First-principles data

| Crystal | Space group | System | Functional | Remark | Result | expt. |
|---|---|---|---|---|---|---|
| CoNi (11-20) | P-6m2, no. 187 | 7.4 Å film | PBEsol+DMFT | - | calculated band gap 0.00 eV | - |
| ordered Ba$_{1.5}$Sr$_{0.5}$RhH$_5$ | Pmm2, no. 25 | - | HSE06 | - | average distance d$_{avg}$ from Ba to the 10 nearest atoms 2.836 Å | - |
| ordered SnGe$_{0.5}$Si$_{1.5}$N$_4$ | C2/m, no. 12 | lead-on-germanium substitution, 1 in 4 | revPBE0 | - | calculated widest DOS gap near the Fermi level E$_F$ 2.873 eV; calculated HOMO-LUMO gap 2.873 eV | - |
| C$_5$Si$_2$Ti$_2$W | R3m, no. 160 | neutral antisite silicon on the tungsten sublattice, 40-atom cell | r²SCAN+SOC | doubtful: the average over energy may be far from the value at the Fermi level itself, and can even change the other way | density of electronic states g(E) within roughly 0.4 eV on either side of the Fermi level 0.234 states/eV per atom | - |
| lithium stannate (Li$_2$SnO$_3$) | Cmc2$_1$, no. 36 | - | PBEsol | - | E$_{form}$ -1.84 eV/atom | - |
| AgAu$_2$CaZn$_2$ (11-20) | P-3m1, no. 164 | 8.9 Å film | LDA | - | calculated band gap 0.00 eV | - |
| Ba$_2$CaO$_6$Re (100) | I4/m, no. 87 | 11.8 Å film | r2SCAN | - | vacuum work function 2.64 eV | - |
| ordered NbMoS$_{1.5}$Se$_{2.5}$ | Cm, no. 8 | two-dimensional crystal, 2 layers | HISS | doubtful | E$_{vac}$ − E$_{CBM}$ 5.93 eV | - |
| F$_7$SrTa (010) | P2$_1$/m, no. 11 | 3.6 Å film | HSE06 | - | ionization potential (IP) 10.30 eV | - |
| W3Al8 | - | (100) film, about 13 Å thick ({320} on the underlying tetragonal axes) | HSE06 | - | calculated band gap 0.00 eV | - |
| 1T-niobium disulfide | P-3m1, no. 164 | magnesium-on-niobium substitution, 11.1% Mg | rVV10 | - | density of electronic states g(E) within roughly 0.4 eV on either side of the Fermi level 0.466 states/eV per atom | - |
| Bi$_2$Na | Fd-3m, no. 227 | germanium-on-bismuth substitution, 1 in 16 | r2SCAN | - | unit-cell parameter a 9.267 Å; average nearest-neighbor distance at the 6-coordinate dopant site 3.115 Å; ΔV$_{atom}$/V$_{atom}$ -2.152 % | - |
| MnZn3Te4 | P-42m | Ga substituting for Zn (site 2 of 2), 1 in 12 | r2SCAN | doubtful: the moment doesn't fit the electron count, so bands are partly filled on this k-mesh | cell spin magnetic moment 0.778 μ_B; maximum local spin moment 4.484 μ_B | - |
| Al$_2$Ca$_3$Si$_2$ (010) | Immm, no. 71 | 4.5 Å film | PBEsol | - | density of electronic states g(E) within roughly 0.2 eV on either side of the Fermi level 0.982 states/eV per atom | - |
| D03 trimanganese silicide | - | - | PBEsol | doubtful | unit-cell parameter a 5.567 Å; density 7.428 g cm⁻³; mean NN distance 2.410 Å; minimum atomic pair distance r$_{min}$ 2.410 Å | a = 5.722 Å (DO3), density 6.71 g/cm³ (low temperature form, pycnometry) |
| BeCdTe$_3$Zn (11-20) | P3m1, no. 156 | 8.5 Å film | WC | - | E$_{vac}$ − E$_{CBM}$ 3.50 eV | - |